First-principles data

Calculations on the Pb_In defect (site 2 of 2) in Mg12RhIn3 (No. 123) (site fraction 1/6) with PBEsol+DMFT yield a largest local d moment surviving at long times in the paramagnet of 0.030 μ_B and a maximum equal-time d-shell moment of 0.933 μ_B.